First-principles data

## Cd3ZnTe2Se2 [Fmm2], P1 order with 67% unlike pairs
HSE06 results
remark: doubtful: it includes the strain energy of another functional's geometry
E − E(C2 ordering): 7.482 meV per atom

## SrYLuF8 [C2/m]
r2SCANh results
remark: doubtful: it includes the strain energy of another functional's geometry
E − E(C2 ordering): -2.242 meV per atom

## orthorhombic Mg$_2$Sn$_2$PAs$_3$ [Amm2]
r²SCAN results
E − E(C2 ordering): 67.12 meV per atom

## monoclinic cobalt aluminum chloride CoAlCl$_6$ [C2/m]
rev-vdW-DF2 results
E − E(C2 ordering): -0.314 meV per atom

## triclinic La-Pd-Au-Ag compound La$_2$PdAuAg$_4$ [P1], P1-type order, 67% pairs of dissimilar atoms
HSE06 results
remark: doubtful: it includes the strain energy of another functional's geometry
E − E(C2 ordering): 1.454 meV per atom

## triclinic MgCdZnSe$_2$S [P1], P1-type order, 50% pairs of dissimilar atoms
PBE0-1/3 results
remark: doubtful: it includes the strain energy of another functional's geometry
E − E(C2 ordering): 0.104 meV per atom

## Ag2Ga2SSe3 [P1], P1 order with 67% unlike pairs
r²SCAN results
E − E(C2 ordering): 0.012 meV per atom

## monoclinic Mg$_2$Ge$_2$P$_3$As [Pm], P1-type order, 58% pairs of dissimilar atoms
SOGGA results
remark: doubtful: it includes the strain energy of another functional's geometry
E − E(C2 ordering): 79.28 meV per atom